Simulation summary

- gaseous W(vinyl)F5, name: pentafluoro(vinyl)tungsten: G0W0@ωB97X-D3(BJ)//ωB97X-D3(BJ) (remark: not checked against measurements) binding energy of occupied level 13 (counted from the highest, with levels of like energy grouped) 18.8 eV, binding energy of occupied level 14 (counted from the highest, with levels of like energy grouped) 19.9 eV, binding energy of occupied level 15 (counted from the highest, with levels of like energy grouped) 25.1 eV, binding energy of occupied level 16 (counted from the highest, with levels of like energy grouped) 36.5 eV, binding energy of occupied level 17 (counted from the highest, with levels of like energy grouped) 37.5 eV
- gaseous ZrCl(OMe)3, name: chlorotrimethoxozirconium: G0W0@ωB97X-D3(BJ)//ωB97X-D3(BJ) (remark: not checked against measurements) binding energy of occupied level 13 (counted from the highest, with levels of like energy grouped) 37.7 eV
- gaseous NiS, name: nickel monosulfide: G0W0@ωB97X-D3(BJ)//ωB97X-D3(BJ) (remark: not checked against measurements) binding energy of occupied level 13 (counted from the highest, with levels of like energy grouped) 20.7 eV
- gaseous TiF4(C2H4), name: (ethylene)tetrafluorotitanium: G0W0@ωB97X-D3(BJ)//ωB97X-D3(BJ) (remark: not checked against measurements) binding energy of occupied level 13 (counted from the highest, with levels of like energy grouped) 36.3 eV
- gaseous Si(OMe)(OEt), name: ethoxo(methoxo)silicon: G0W0@ωB97X-D3(BJ)//ωB97X-D3(BJ) binding energy of occupied level 13 (counted from the highest, with levels of like energy grouped) 17.7 eV
- gaseous OEt, name: ethoxyl radical: G0W0@ωB97X-D3(BJ)//ωB97X-D3(BJ) (remark: not checked against measurements; a structure keeps a stray imaginary mode) binding energy of occupied level 13 (counted from the highest, with levels of like energy grouped) 20.4 eV, binding energy of occupied level 14 (counted from the highest, with levels of like energy grouped) 20.8 eV, binding energy of occupied level 15 (counted from the highest, with levels of like energy grouped) 24.3 eV, binding energy of occupied level 16 (counted from the highest, with levels of like energy grouped) 30.7 eV, binding energy of occupied level 17 (counted from the highest, with levels of like energy grouped) 32.2 eV
- gaseous PtCl3, name: platinum trichloride: G0W0@ωB97X-D3(BJ)//ωB97X-D3(BJ) (remark: not checked against measurements) binding energy of occupied level 13 (counted from the highest, with levels of like energy grouped) 13.5 eV, binding energy of occupied level 14 (counted from the highest, with levels of like energy grouped) 14.6 eV, binding energy of occupied level 15 (counted from the highest, with levels of like energy grouped) 14.6 eV, binding energy of occupied level 16 (counted from the highest, with levels of like energy grouped) 15.0 eV, binding energy of occupied level 17 (counted from the highest, with levels of like energy grouped) 15.8 eV, binding energy of occupied level 18 (counted from the highest, with levels of like energy grouped) 25.2 eV
- gaseous SO2Cl, name: chlorodioxosulfur: G0W0@ωB97X-D3(BJ)//ωB97X-D3(BJ) (remark: not checked against measurements) binding energy of occupied level 13 (counted from the highest, with levels of like energy grouped) 17.9 eV, binding energy of occupied level 14 (counted from the highest, with levels of like energy grouped) 20.7 eV, binding energy of occupied level 15 (counted from the highest, with levels of like energy grouped) 21.4 eV, binding energy of occupied level 16 (counted from the highest, with levels of like energy grouped) 27.0 eV, binding energy of occupied level 17 (counted from the highest, with levels of like energy grouped) 32.7 eV, binding energy of occupied level 18 (counted from the highest, with levels of like energy grouped) 35.3 eV